First-principles data

La2AsSe (space group P4/mmm), (110) face, film thickness 6.1 Å / HISS / mean density of states in a window of roughly ±0.2 eV centred on EF: 0.389 states/eV per atom
BaMnRuP2 (space group I-4m2) / rMS-RPBEl / mean density of states in a window of roughly ±0.2 eV centred on EF: 0.464 states/eV per atom / spin polarization near the Fermi level: -35.52 % / highest spin moment of any atom: 2.417 Bohr magnetons